Calculated properties

monoclinic Ge4LaNi2Y (C2)
functional: BEEF-vdW
density of states N(E) averaged over approximately EF ± 0.4 eV: 0.438 states/eV per atom

(100)-oriented tetragonal Ag3Cu4 surface (I4/mmm), 4.2 Å thin film
functional: EAM (force field)
surface energy: 1.23 J/m2

(110)-oriented tetragonal Nb5Se4 surface (I4/m), 13.9 Å thin film
functional: r2SCAN meta-GGA
surface energy: 0.60 J/m2

monoclinic GaIn6Sn2 (C2/m)
functional: r2SCAN meta-GGA
formation enthalpy: 0.07 eV atom⁻¹

enargite-type Cu3S4Sb
functional: DFT-LDA
remark: doubtful: the average over energy may be far from the value at the Fermi level itself, and can even change the other way
density of states N(E) averaged over approximately EF ± 0.4 eV: 0.275 states/eV per atom

HfSnS2Te2 (P2/m)
functional: DFT-LDA
remark: doubtful: it includes the strain energy of another functional's geometry
formation enthalpy: -0.68 eV atom⁻¹

MnIr2Co (P4/mmm), neutral Co vacancy, 32-atom cell, from the pure elements
functional: PET-OMat-S (machine-learned potential)
formation energy: 1.89 eV

Ta3TiVC5 (R3m), Hf substituting for Ta (site 3 of 3), 1 in 12
functional: r2SCAN meta-GGA
remark: doubtful: the cells may differ in a second way, such as a distortion that only some of them made, so their differences needn't come from the stated change
density of states N(E) averaged over approximately EF ± 0.4 eV: 0.315 states/eV per atom

Ca2RhAl3 (P63/mmc)
functional: HSE06 hybrid DFT
remark: doubtful: it includes the strain energy of another functional's geometry
formation enthalpy: -0.62 eV atom⁻¹

orthorhombic LiPd2Pt (Cmmm)
functional: HISS
calculated band gap Eg: 0.00 eV

(110)-oriented tetragonal Mn4Nb5W surface (P4/mmm), 4.3 Å thin film
functional: DFT (PBEsol)
WF: 4.39 eV

orthorhombic AgBa2In4Pd3 (C222), point defect Cd_{In} (site 2 of 3), sublattice concentration 1/12
functional: PET-OMAD-S (machine-learned potential)
substitution energy E_sub: 0.37 eV

orthorhombic La2STe2 (Cmc21)
functional: r2SCAN meta-GGA
average volume per atom: 33.7 Å³ per atom

monoclinic AsS2Sb2 (C2/m)
functional: r2SCAN+D3(BJ)
unit-cell parameter a: 10.85 Å
cell length b: 3.944 Å
c: 12.50 Å
theoretical density: 5.217 g cm⁻³
average nearest-neighbour interatomic distance: 2.462 Å
conventional unit-cell parameter β: 114.5 °
lab value: density 5.21 g/cm³ (pääkkönenite, calculated from X-ray cell)

NbRu2Al (Fm-3m), V substituting for Nb, 1 in 8
functional: HSE06 hybrid DFT
density of states N(E) averaged over approximately EF ± 0.4 eV: 0.026 states/eV per atom

orthorhombic As2S2Ti7 (Imm2), point defect O_{S}, sublattice concentration 1/6
functional: HSE06 hybrid DFT
density of states N(E) averaged over approximately EF ± 0.4 eV: 0.428 states/eV per atom

orthorhombic Cd5Pb3S2Se2Te4 (Fmmm)
functional: r2SCAN meta-GGA
theoretical density: 7.208 g cm⁻³
average nearest-neighbour interatomic distance: 2.924 Å
unit-cell parameter a: 8.674 Å
cell length b: 11.72 Å
c: 17.36 Å
Pb–neighbour distance averaged over the 6 closest atoms: 3.062 Å

monoclinic AuCuF5 (C2/c), point defect Li_{Cu}, sublattice concentration 1/4
functional: rVV10
unit-cell parameter a: 7.027 Å
cell length b: 8.028 Å
c: 6.874 Å
mean dopant–neighbour distance over the 4 closest atoms: 1.981 Å
lattice volume change on a per-atom basis: -0.578 %

monoclinic LaSn (P21/m)
functional: DFT (PBEsol)
density of states N(E) averaged over approximately EF ± 0.4 eV: 0.793 states/eV per atom
Voigt–Reuss–Hill shear modulus: 32.52 GPa
E_VRH: 83.10 GPa
ν_VRH: 0.278
polycrystalline P-wave velocity: 3.909 km/s
transverse wave speed cT in a polycrystalline solid: 2.169 km/s

(001)-oriented monoclinic CoNiSi2 surface (P21), 4.4 Å thin film
functional: vdW-DF2
remark: doubtful: it includes the strain energy of another functional's geometry
surface energy: 0.79 J/m2

triclinic Ge3O12SiZn4 (P-1)
functional: DFT (PBEsol)
effective mass of electrons: 0.25 m₀

SrRuAgP (P4/nmm), neutral Sr vacancy, 32-atom cell
functional: HSE06 hybrid DFT
density of states N(E) averaged over approximately EF ± 0.4 eV: 0.274 states/eV per atom

ZrPS (P4/nmm)
functional: DFT (PBEsol)
density of states N(E) averaged over approximately EF ± 0.2 eV: 0.327 states/eV per atom

monoclinic Al4In2N3P3 (Cm), point defect Se_{P} (next to 2 Al and 2 In), 8.33% Se substitution
functional: r2SCAN meta-GGA
density of states N(E) averaged over approximately EF ± 0.4 eV: 0.069 states/eV per atom